DFT results

Crystal & Space group & Case & Theory & DOS within ~0.4 eV of E$_{F}$ [states/eV per atom] \\
\hline
Sc$_{2}$AgSi$_{2}$ & No. 127 & Zr$_{\mathrm{Sc}}$, 1 in 12 & HSE06 hybrid DFT & 0.351 \\
Al4BN2As3 & Cm & - & r2SCAN meta-GGA & 0.124 \\